DFT results

r2SCAN meta-GGA run on YGa₃ (R3̄m, no. 166) finished: Y 4d projected DOS at the Fermi level (states/eV per Y atom) = 0.40, Ga 4s projected DOS at the Fermi level (states/eV per Ga atom) = 0.044, Ga 4p projected DOS at the Fermi level (states/eV per Ga atom) = 0.21